compound & case & method & remark & result \\
\hline
a free-standing (001) film of 6 cation layers cut from tetragonal (P42/nmc) HfO2 & indexed on a 3.6 × 3.6 × 5.2 Å cell, with 1 × (O replaced by 2 F) on each face per 25 Å² cell & HSE06 on r²SCAN+rVV10 geometries & not checked against measurements; the film left that phase as it relaxed, and what it became depends on the search & slab excess energy over the bulk crystal and isolated HF and H₂O at 0 K, divided by the combined area of both faces -0.490 J m-2; ΔE vs. bulk m-phase (P21/c) and free HF and H₂O at 0 K 25.2 meV per cation \\
unsupported (011) nanosheet comprising 6 cationic layers of orthorhombic Pca21-ZrO₂ & polar axis along c, clean surfaces & PBEsol on r²SCAN+rVV10 geometries & not checked against measurements; includes the effect of the field from its faces' net charge; it may have no barrier to the lower form; only metastable & slab energy in excess of the bulk crystal divided by the total area of both surfaces 1.665 J m-2; relative energy with the bulk monoclinic (P21/c) phase set to zero 707.4 meV per cation \\